Task: estimate the DFT (LDA) result for the (100) facet of matlockite-type BaFI (P4/nmm, #129) (thickness t = 13.8 Å).
Answer: conduction band minimum below the vacuum level 1.70 eV

Q: What does hybrid DFT (HSE06) give for Cd substituting for Al in Pd2CuAl4 (P4/mmm) (1 in 16)?
A: The DOS within ~0.4 eV of E_F is 0.263 states/eV per atom.

Q: What does MS-PBEl give for CrPt₅ (Cm, #8)?
A: The DOS within ~0.4 eV of E_F is 1.084 states/eV per atom, the spin polarisation in the vicinity of the Fermi level is 29.53 % and the largest atomic spin magnetic moment is 2.758 Bohr magnetons.

Q: What does DFT (r2SCAN) give for a Ga_Si center (next to 1 Ge and 3 Si) in ordered Si₀.₅Ge₀.₅ (P2₁/m, #11) (1 out of 16)?
A: The unit-cell parameter a is 5.550 Å, the unit-cell edge length b is 3.933 Å, the cell length c is 7.851 Å, the average bond length at the dopant site (4 nearest neighbors) is 2.404 Å and the lattice volume change on a per-atom basis is 0.417 %.